First-principles data

| Formula | Space group | Case | Functional | Interatomic distance d_N–Al from the defect N, averaged over 4 adjacent Al atoms [angstrom] | Interatomic distance d_F–Al from the defect F, averaged over 2 adjacent Al atoms [angstrom] |
|---|---|---|---|---|---|
| α-Al2O3 | R-3c | complex of a F-for-O substitution and a N-for-O substitution, q = 0, point group C1 | PBEsol at r2SCAN's lattice | 1.861 | 1.895 |